Calculated properties

HSE06 at r²SCAN's lattice gives the P(N)-V(N) associate in α-gallium nitride (q = +1, point group C1) a ⟨d(P–Ga)⟩ over 4 Ga neighbors of the defect P of 2.219 angstrom.